## ordered Hf$_{0.5}$Ti$_{0.5}$Zn$_{2}$ in Pmmm, #47
DFT (r2SCAN) results
atomic volume: 16 Å3/atom

## Mn$_{4}$HgSTe$_{4}$ in R3m, #160
hybrid DFT (HSE06) results
remark: not the ground state
magnetization M: 2.0 μB per atom

## Ta$_{2}$Li in P2$_{1}$/m, #11
DFT-PBEsol results
K$_{0}$: 80 GPa

## VNi$_{5}$ in C2/m, #12, +1% axial strain in the [001] direction
DFT-PBEsol results
frequency of the lowest Γ-point optical mode (negative values denote imaginary frequencies): 183.3 cm⁻¹

## TiAs in P6$_{3}$/mmc, #194
DFT (r2SCAN) results
ρ(300 K): 37 μΩ-cm

## Sc3Pt2Al in Immm
DFT (LDA) results
DOS within ~0.2 eV of E$_{F}$: 0.641 states/eV per atom

## CuCd$_{2}$AlSe$_{4}$ in I$\bar{4}$2m, #121
DFT-PBEsol results
atomic volume: 24 Å3/atom

## Ti$_{2}$HgCl$_{4}$ in C2/m, #12, P = 1 GPa
HISS+SOC results
calculated energy band gap: 0.5 eV